DFT results

Mg11PtW12O48 (space group P2) by r2SCANh => total magnetic moment per atom 0.00 μ_B/atom
La10Bi8O27 (space group P1) by r2SCAN => total magnetic moment per atom 0.00 μ_B/atom
Li2Al2W3TeO16 (space group P2) by r2SCAN => total magnetic moment per atom 0.00 μ_B/atom
BiAlTeO6 (space group P-31c) by HSEsol => total magnetic moment per atom 0.00 μ_B/atom
TaWSi (space group Fmmm) by r2SCAN => total magnetic moment per atom 0.00 μ_B/atom
PbZn2O4 (space group R-3) by r2SCAN => total magnetic moment per atom 0.00 μ_B/atom
Zn2PCl (space group I-42d) by r2SCAN+rVV10 => total magnetic moment per atom 0.00 μ_B/atom
La3Pd4Ge4 (space group Immm) by r2SCAN+rVV10 => total magnetic moment per atom 0.00 μ_B/atom